First-principles data

Within DFT-PBEsol, neutral Al on the Cu site (Al(Cu)) (next to 2 Al and 10 Cu) in cubic AlCu₇ (No. 225) (supercell size: 32 atoms, chemical potential limit: Cu-rich) is found to have an E_form of 0.43 eV.
Rb2Li4Br5Cl (C2) was studied in DFT-PBEsol, where its enthalpy of formation equals -1.76 eV per atom.